{"compound": "single Cu self-adatom on Cu(110) under 1.5% biaxial compression", "method": "RPBE", "remark": "not checked against measurements", "adatom migration barrier for hopping in the most favourable direction [eV]": 0.281, "hopping diffusion barrier along the second easiest direction [eV]": 1.005, "activation barrier for atomic exchange between the adatom and the surface layer [eV]": 0.276}